Calculated properties

crystal  symmetry  case  method  remark  surface energy [J/m2]  experimental value
Ta<sub>2</sub>W intermetallic  Fmmm  (100) facet, 8.1 Å thick film  PET-OMat-S (machine-learned potential)  -  2.97  -
Si<sub>2</sub>CGe (11-20) surface  P3m1  3.5 Å thick film  RPBE  doubtful: it includes the strain energy of another functional's geometry  0.26  -
Rh<sub>2</sub>SiGe (010) surface  Pmc2<sub>1</sub>  12.9 Å thick film  DFT (LDA)  doubtful: it includes the strain energy of another functional's geometry  2.56  -
VGe<sub>2</sub> (vanadium germanide)  P6<sub>2</sub>22  (0001) facet, 10.9 Å thick film  DFT-PBEsol  -  1.77  -
InAl<sub>2</sub>As<sub>3</sub> (indium aluminum arsenide)  Imm2  (010) facet, 12.4 Å thick film  PET-OMat-S (machine-learned potential)  -  0.69  -
K<sub>2</sub>Au<sub>3</sub> intermetallic  Immm  (100) facet, 4.8 Å thick film  DFT-r2SCAN  doubtful: it includes the strain energy of another functional's geometry  0.42  -
Li<sub>5</sub>Bi intermetallic  R32  (10-10) facet, 6.1 Å thick film  DFT-PBEsol  doubtful: it includes the strain energy of another functional's geometry  0.49  -
RhNiAl<sub>2</sub> intermetallic  P4/mmm  (110) facet, 4.1 Å thick film  SevenNet-l3i5 (machine-learned potential)  -  1.52  -
TiCoCuAl intermetallic  P4mm  (110) facet, 4.0 Å thick film  SevenNet-0 (machine-learned potential)  -  1.56  -
Hf<sub>5</sub>CN<sub>4</sub> (110) surface  I4/m  20.4 Å thick film  DFT-r2SCAN  doubtful: it includes the strain energy of another functional's geometry  2.28  -
rutile SnO2  P42/mnm  (001) surface, 4.8 Å film  PET-OMat-S (machine-learned potential)  -  1.92  -
face-centered cubic Ag (111) surface  -  9.4 Å thick film  DFT-PBE  doubtful: it includes the strain energy of another functional's geometry  0.69  Ag (Fm-3m): mean surface energy = 1.14 J/m² (crystal-vapor)
Mo6C5  C2/m  (110) surface, 8.8 Å film  DFT-PBEsol  -  2.14  -
SrZrO2  R3m  (11-20) surface, 7.3 Å film  MACE-MPA-0 (machine-learned potential)  -  0.46  -
orthorhombic LaScO3  Pnma  (100) surface, 8.6 Å film  DFT-PBEsol  -  1.16  -
wurtzite InN (10-10) surface  P6<sub>3</sub>mc  9.3 Å thick film  DFT-r2SCAN  -  1.43  -
RuIr intermetallic  R-3m  (11-20) facet, 8.0 Å thick film  SevenNet-l3i5 (machine-learned potential)  -  2.85  -
Al<sub>3</sub>PAs<sub>2</sub> (100) surface  I-4m2  5.9 Å thick film  DFT-PBEsol  doubtful: it includes the strain energy of another functional's geometry  0.91  -
SrHBr (100) surface  P4/nmm  10.5 Å thick film  DFT-r2SCAN  -  0.51  -
hexagonal close-packed Ru (0001) surface  -  6.4 Å thick film  PET-OMAD-S (machine-learned potential)  -  2.88  -
LaCsNF (11-20) surface  R3m  3.9 Å thick film  PET-MAD-S 1.6+D3(BJ) (machine-learned potential)  -  0.63  -
Al<sub>5</sub>PAs<sub>4</sub> (100) surface  I-4  17.8 Å thick film  DFT-PBEsol  -  1.39  -
gamma-CuTi (101) surface  P4/nmm  8.3 Å thick film  EAM (force field)  -  1.64  -
chlorargyrite (AgCl)  -  (001) facet, 11.2 Å thick film  DFT-PBE  -  0.13  -